DFT results

SevenNet-0 (machine-learned potential) gives ordered VCoSi₀.₂₅Ge₀.₇₅ (P4̄3m) (at a pressure of 8 GPa) a frequency of the lowest Γ-point optical mode (negative values denote imaginary frequencies) of 106.5 1/cm.